With r2SCAN+rVV10, we obtain for AgI3 (R-3m) a net magnetic moment μ of 0.00 μB per atom.